- indium zinc oxide (amorphous, 1 In per 2 Zn), In atom (with a share of the trapped electrons; neighbours O at 2.08, 2.09 and 2.15 Å; nearest metal In at 2.66 Å; 3.97 Å from the defect) at interstitial H (charge -1; as a hydroxyl; nearest metals Zn at 2.4 Å, Zn at 2.5 Å, In at 2.9 Å, Zn at 3.0 Å and In at 3.1 Å): HSE06 ΔSCF on r2SCAN geometries (remark: not checked against measurements; a learned potential made the glass; it may ionize in a larger cell; metals trap two of the electrons, and in HSE06 such forms are almost never as stable as charge +1; includes a lasting rearrangement of the glass; without the cell's charged background, about 0.2 eV higher per unit of positive charge) core-electron binding energy shift ΔCEBE of In 3d from the In mean in the defect-free film -0.14 eV
- unsupported (0001) slab of corundum-type α-Al$_2$O$_3$ (space group R$\bar{3}$c) containing 7 cation layers, indexed on a 4.8 × 4.8 × 13.0 Å cell, 2×2 cell, bare, doped with 2 N for O and 1 O vacancy per 78 Å² cell, dopants in the outermost cation layer: r2SCAN+rVV10 (remark: not checked against measurements) ⟨N$_{cat}$⟩ of N 4, average bond length around nitrogen 1.900 Å, average q$_{Bader}$(N) -2.33 e, smallest nitrogen–nitrogen spacing 3.60 Å, smallest separation between nitrogen and a vacant oxygen site 2.32 Å, mean Δ(bond vector) far from dopants 0.00 Å
- Ir in Fm-3m, cleavage through a sheet of Ag on Ir sites in the (111) plane, 3.91 Ag per nm² or 1 per 4 primitive cells of the plane, neutral cell, cut between atomic planes 2.22 Å apart, with Ag on the relaxed surface after cleaving: r2SCAN QTAIM atomic charge q(Ag) 0.21 e, closest Ag-Ir contact 2.768 Å, signed perpendicular distance Δz of Ag above the outermost atom of the host 0.52 Å
- the reaction Si2H6* → SiH3SiH2* + H* on Ni/Si-terminated NiSi(010) (axes b < a < c): optB88-vdW//rev-vdW-DF2 (remark: the same calculation in rev-vdW-DF2 missed its lab check; further bonds break past the saddle) TS energy vs. gas-phase reactant -1.13 eV
- cubic Y2O3 in Ia-3, vacancy of O next to interstitial H, charge +1, C1 symmetry, local vibrational mode: the 3rd highest of 3: r2SCAN (remark: the H fills the vacancy) fraction of the mode's kinetic energy localized on the defect's H atom 0.95, vibration angle of the defect's H atom from a ⟨110⟩ direction 26 degrees
- indium gallium oxide (amorphous, 2 In per 1 Ga), O atom (bonded to 3 In at 2.03 to 2.12 Å), pristine structure from quench run 4: r2SCAN (remark: such values missed their lab check; a learned potential made the glass) NQCC C_Q for ¹⁷O 5.46 MHz, electric field gradient asymmetry parameter 0.46
- gas-phase ligand transfer Ru(CH$_2$CHCH$_2$)$_2$(1,5-cod) + Al(CH$_3$)$_3$ → Ru(CH$_2$CHCH$_2$)(CH$_3$)(1,5-cod) + Al(CH$_2$CHCH$_2$)(CH$_3$)$_2$, cod: 1,5-cyclooctadiene: ωB97M-V//ωB97X-D3(BJ) quantum tunnelling correction factor at 100 °C from the Eckart model for the highest transition state 1, quantum tunnelling correction factor at 200 °C from the Eckart model for the highest transition state 1, quantum tunnelling correction factor at 300 °C from the Eckart model for the highest transition state 1, quantum tunnelling correction factor at 400 °C from the Eckart model for the highest transition state 1
- the reaction Ru(CH2CHCHCH2)(PhEt)(g) + 6 N2H4(g) → Ru(s) + 12 HCN(g) + 14 H2(g), PhEt: ethylbenzene: ωB97M-V with measured sublimation enthalpies (remark: this method missed its lab check) heat of reaction at 298 K (ΔH) 9.62 eV
- IrAl in Pm-3m, Ge migration by the vacancy mechanism, on Al's site, paired with a vacancy of Al: r2SCAN Bader atomic charge of germanium in the transition-state configuration 0.69 e, local magnetic moment on Ge in the transition state 0 μ_B, relaxation volume ΔV$_{rel}$ at the transition state 2.1 Å³, minimum Ge-Ir distance at the transition state 2.54 Å, minimum Ge-Al distance at the transition state 3.00 Å
- IrO2 in P42/mnm, Co migration by the vacancy mechanism, on Ir's site, paired with a vacancy of Ir: r2SCAN (remark: not checked against measurements) solute–vacancy binding energy (positive = attractive) 0.02 eV
- a-InGaZnO$_4$ obtained at a quenching rate of 3 K ps⁻¹, O atom (neighbours Zn at 1.96 Å (which has 4 O), In at 2.10 Å (6 O), Zn at 2.14 Å (4 O), In at 2.20 Å (5 O)), quenched, defect-free, sample ID 6, 1 eV broadening applied, energy calibrant: measured ZnO peak: r2SCAN with a full core hole (remark: not checked against measurements; a learned potential made the glass) absolute height of the 1st of 3 peaks in the oxygen K-edge absorption spectrum 0.93 Mb, σ$_{abs}$ at O K-edge peak 2 of 3 0.98 Mb, oxygen K-edge X-ray absorption cross section at peak 3 of 3 0.33 Mb
- Cl-covered Ge(001)-2×1, reaction AsH3(g) + Cl* → AsH2* + HCl(g) (exchange with a surface group; the two bonds swap partners) at a surface Ge atom, 2.56 nm² cell: r2SCAN+rVV10 (remark: not checked against measurements) adsorption energy of the reactant before it reacts (negative values mean binding) -0.14 eV, reaction energy from separated reactants to separated products -0.07 eV, energy of reaction from isolated reactants to adsorbed products, before any product desorbs -0.17 eV, ΔE$_{des}$ of the gaseous product 0.10 eV
- VSi$_2$ in P6$_2$22, C40 crystal, stretched in the [2$\bar{1}$$\bar{1}$0] direction, cell otherwise free to relax: r2SCAN (remark: run without spin, though a magnetic state lies lower at the highest stress) length of the most stretched Si–Si bond at 0% tensile strain 2.649 Å, length of the most stretched Si–Si bond at 1% tensile strain 2.671 Å, length of the most stretched Si–Si bond at 2.5% tensile strain 2.704 Å, length of the most stretched Si–Si bond at 5% tensile strain 2.764 Å, length of the most stretched Si–Si bond at 7.5% tensile strain 2.824 Å, length of the most stretched Si–Si bond at 10% tensile strain 2.889 Å
- Al(CH$_3$)$_3$ adsorbed on Mo(321) already carrying 3.0 (CH$_3$)$_3$CN adsorbates per square nanometre, surface cell area 1.67 nm²: optB88-vdW//rev-vdW-DF2 (remark: the same calculation in rev-vdW-DF2 missed its lab check on clean surfaces; it may split as it lands; the layer has a lower arrangement that the search missed; the search may have missed a lower arrangement of the layer) adsorption energy (negative values indicate binding) -1.21 eV
- a-In-Ti-O (In:Ti = 5:1) containing an H_i defect, averaged over sites, Fermi level at E$_C$, chemical potential from ½H$_2$: HISS (remark: a learned potential made the glass; not checked against measurements; single trapped electrons weren't searched, and may be lower in hybrids) E^f (q = +1) -0.42 eV, formation energy in charge state -1 (hydride configurations only for charge -1) 0.71 eV
- acid hydrolysis of the Sc–N bond in the ScN cluster model Sc(OH)F(H$_2$O)-NHSc(OH)$_2$(H$_2$O) by aqueous H$_3$O⁺, 3 additional explicit water molecules, 1 M etchant, hydrolysis: ωB97M-V/C-PCM//B3LYP-D4 (remark: this method missed its lab check; the metal has fewer neighbors than in many solids, so may react far more easily than its film; the metal may hold too few waters; ωB97M-V's barriers on metals are below measured ones; forms with a further bridge, which can be much lower, were left out) free energy of activation ΔG$_{act}$ (25 °C, max. rise from reactants or any prior minimum) 59.6 kJ mol⁻¹, log₁₀(k$_{TST}$/s⁻¹) per bond (25 °C, [etchant] = 1 M) 2.4